Computed values

Q: What does r2SCAN meta-GGA give for Sr5AuP (space group P21/m)?
A: The Au 5d orbital occupancy per atom is 9.9, the gold 5d band centre (filled states only, Fermi level at zero) is -4.63 eV, the P 3p orbital occupancy per atom is 5.0 and the phosphorus 3p band centre (filled states only, Fermi level at zero) is -2.08 eV.

Task: estimate the r2SCAN meta-GGA result for tetragonal CoPt₁₂In₃ (space group P4/mmm, no. 123).
Answer: Co 3d orbital occupancy per atom 7.5, cobalt 3d band centre (filled states only, Fermi level at zero) -2.85 eV, Pt 5d orbital occupancy per atom 9.0, platinum 5d band centre (filled states only, Fermi level at zero) -3.24 eV, In 5s orbital occupancy per atom 1.2 and indium 5s band centre (filled states only, Fermi level at zero) -6.45 eV

Q: What does r2SCAN+rVV10 give for monoclinic K₂U₂NpS₆ (space group C2/m, no. 12)?
A: The Np 5f orbital occupancy per atom is 4.1, the neptunium 5f band centre (filled states only, Fermi level at zero) is -1.09 eV, the S 3p orbital occupancy per atom is 4.6 and the sulfur 3p band centre (filled states only, Fermi level at zero) is -3.53 eV.

Q: What does r2SCAN+rVV10 give for monoclinic C₁₀H₁₄N₄O₂ (space group Cc, no. 9)?
A: The N 2p orbital occupancy per atom is 3.3 and the centre of gravity of the occupied N 2p states with respect to the top of the valence band is -4.96 eV.

Task: estimate the r2SCAN meta-GGA result for monoclinic CuAu₃Zn (space group C2/c, no. 15).
Answer: Cu 3d orbital occupancy per atom 9.8, copper 3d band centre (filled states only, Fermi level at zero) -2.60 eV, Au 5d orbital occupancy per atom 9.8, gold 5d band centre (filled states only, Fermi level at zero) -4.82 eV, Zn 3d orbital occupancy per atom 10 and zinc 3d band centre (filled states only, Fermi level at zero) -7.81 eV

Q: What does r2SCAN meta-GGA give for orthorhombic MnRhSi (space group Ima2, no. 46)?
A: The Mn 3d orbital occupancy per atom is 5.6, the manganese 3d band centre (filled states only, Fermi level at zero) is -3.11 eV, the Rh 4d orbital occupancy per atom is 8.4, the rhodium 4d band centre (filled states only, Fermi level at zero) is -3.37 eV, the Si 3p orbital occupancy per atom is 3.0 and the silicon 3p band centre (filled states only, Fermi level at zero) is -4.24 eV.

Q: What does r2SCAN meta-GGA give for tetragonal TaVRu₂ (space group P4/mmm, no. 123)?
A: The Ta 5d orbital occupancy per atom is 3.9, the tantalum 5d band centre (filled states only, Fermi level at zero) is -2.65 eV, the V 3d orbital occupancy per atom is 3.8, the vanadium 3d band centre (filled states only, Fermi level at zero) is -2.94 eV, the Ru 4d orbital occupancy per atom is 7.3 and the ruthenium 4d band centre (filled states only, Fermi level at zero) is -3.17 eV.

Task: estimate the r2SCAN+rVV10 result for C15H17BrN2O4 (space group P21).
Answer: C 2p orbital occupancy per atom 2.7, centre of gravity of the occupied C 2p states with respect to the top of the valence band -4.54 eV, H 1s orbital occupancy per atom 0.7, centre of gravity of the occupied H 1s states with respect to the top of the valence band -4.99 eV, O 2p orbital occupancy per atom 4.6 and centre of gravity of the occupied O 2p states with respect to the top of the valence band -3.09 eV

Q: What does r2SCAN meta-GGA give for tetragonal Fe₄CoRhSi₂ (space group P4̄m2, no. 115)?
A: The Fe 3d orbital occupancy per atom is 6.8, the iron 3d band centre (filled states only, Fermi level at zero) is -2.58 eV, the Co 3d orbital occupancy per atom is 7.9, the cobalt 3d band centre (filled states only, Fermi level at zero) is -2.43 eV, the Rh 4d orbital occupancy per atom is 8.4 and the rhodium 4d band centre (filled states only, Fermi level at zero) is -3.68 eV.

Task: estimate the r2SCAN meta-GGA result for orthorhombic Sr₂CaAu (space group Pnma, no. 62).
Answer: Au 5d orbital occupancy per atom 9.9 and gold 5d band centre (filled states only, Fermi level at zero) -4.79 eV

Task: estimate the r2SCAN meta-GGA result for Zr₂GaC MAX phase.
Answer: C 2p orbital occupancy per atom 3.3 and carbon 2p band centre (filled states only, Fermi level at zero) -3.06 eV

Q: What does r2SCAN meta-GGA give for orthorhombic KMgRhF₆ (space group Imma, no. 74)?
A: The K 3p orbital occupancy per atom is 6.0, the centre of gravity of the occupied K 3p states with respect to the top of the valence band is -12.60 eV, the Rh 4d orbital occupancy per atom is 7.0, the centre of gravity of the occupied Rh 4d states with respect to the top of the valence band is -1.97 eV, the F 2p orbital occupancy per atom is 5.7 and the centre of gravity of the occupied F 2p states with respect to the top of the valence band is -4.20 eV.

Task: estimate the r2SCAN meta-GGA result for rhombohedral Rh₂PtSn₄ (space group R3̄m, no. 166).
Answer: Sn 5p orbital occupancy per atom 2.4 and tin 5p band centre (filled states only, Fermi level at zero) -3.53 eV

Task: estimate the r2SCAN meta-GGA result for tetragonal YIn₂F₄ (space group I4/mmm, no. 139).
Answer: F 2p orbital occupancy per atom 5.6 and fluorine 2p band centre (filled states only, Fermi level at zero) -5.95 eV

Q: What does r2SCAN meta-GGA give for orthorhombic VFe₂B₄ (space group Immm, no. 71)?
A: The V 3d orbital occupancy per atom is 3.9, the vanadium 3d band centre (filled states only, Fermi level at zero) is -3.24 eV, the Fe 3d orbital occupancy per atom is 6.7, the iron 3d band centre (filled states only, Fermi level at zero) is -3.13 eV, the B 2p orbital occupancy per atom is 2.7 and the boron 2p band centre (filled states only, Fermi level at zero) is -5.88 eV.

Q: What does r2SCAN+U give for orthorhombic BiCuNiO₄ (space group Imma, no. 74)?
A: The Ni 3d orbital occupancy per atom is 8.2, the nickel 3d band centre (filled states only, Fermi level at zero) is -3.51 eV, the O 2p orbital occupancy per atom is 5.0 and the oxygen 2p band centre (filled states only, Fermi level at zero) is -4.01 eV.

Task: estimate the r2SCAN meta-GGA result for tetragonal Sc₅NiGa₄ (space group P4/mmm, no. 123).
Answer: Ga 4p orbital occupancy per atom 2.4 and gallium 4p band centre (filled states only, Fermi level at zero) -2.70 eV

Q: What does r2SCAN meta-GGA give for orthorhombic ZnSb₂O(PO₄)₂ (space group P2₁2₁2₁, no. 19)?
A: The Zn 3d orbital occupancy per atom is 10, the centre of gravity of the occupied Zn 3d states with respect to the top of the valence band is -4.12 eV, the Sb 5s orbital occupancy per atom is 1.6, the centre of gravity of the occupied Sb 5s states with respect to the top of the valence band is -5.74 eV, the Sb 5p orbital occupancy per atom is 1.4 and the centre of gravity of the occupied Sb 5p states with respect to the top of the valence band is -3.67 eV.

Task: estimate the r2SCAN meta-GGA result for rhombohedral Tl₃La(BO₃)₄ (space group R32, no. 155).
Answer: Tl 6s orbital occupancy per atom 0.7, centre of gravity of the occupied Tl 6s states with respect to the top of the valence band -6.06 eV, Tl 6p orbital occupancy per atom 0.7, centre of gravity of the occupied Tl 6p states with respect to the top of the valence band -3.94 eV, La 5d orbital occupancy per atom 1.0 and centre of gravity of the occupied La 5d states with respect to the top of the valence band -3.22 eV

Task: estimate the r2SCAN meta-GGA result for tetragonal HfMnIn₅ (space group P4/mmm, no. 123).
Answer: Hf 5d orbital occupancy per atom 3.2, hafnium 5d band centre (filled states only, Fermi level at zero) -2.40 eV, Mn 3d orbital occupancy per atom 5.7, manganese 3d band centre (filled states only, Fermi level at zero) -2.76 eV, In 5s orbital occupancy per atom 1.1 and indium 5s band centre (filled states only, Fermi level at zero) -5.99 eV

Q: What does r2SCAN meta-GGA give for triclinic Mg₄Ag₂ZnGa₂ (space group P1̄, no. 2)?
A: The Ga 4p orbital occupancy per atom is 3.1 and the gallium 4p band centre (filled states only, Fermi level at zero) is -2.84 eV.

Q: What does r2SCAN meta-GGA give for orthorhombic Y₄O₄Te₃ (space group Amm2, no. 38)?
A: The Y 4d orbital occupancy per atom is 1.3, the centre of gravity of the occupied Y 4d states with respect to the top of the valence band is -4.82 eV, the O 2p orbital occupancy per atom is 4.9, the centre of gravity of the occupied O 2p states with respect to the top of the valence band is -4.91 eV, the Te 5s orbital occupancy per atom is 1.8 and the centre of gravity of the occupied Te 5s states with respect to the top of the valence band is -11.77 eV.

Q: What does r2SCAN meta-GGA give for hexagonal LaCo₄Ga (space group P6/mmm, no. 191)?
A: The Ga 4s orbital occupancy per atom is 1.3, the gallium 4s band centre (filled states only, Fermi level at zero) is -7.07 eV, the Ga 4p orbital occupancy per atom is 2.6 and the gallium 4p band centre (filled states only, Fermi level at zero) is -3.13 eV.

Q: What does r2SCAN meta-GGA give for ScCo2Al (space group Fm-3m)?
A: The Sc 3d orbital occupancy per atom is 2.1, the scandium 3d band centre (filled states only, Fermi level at zero) is -2.07 eV, the Co 3d orbital occupancy per atom is 8.0, the cobalt 3d band centre (filled states only, Fermi level at zero) is -1.49 eV, the Al 3p orbital occupancy per atom is 2.5 and the aluminum 3p band centre (filled states only, Fermi level at zero) is -2.86 eV.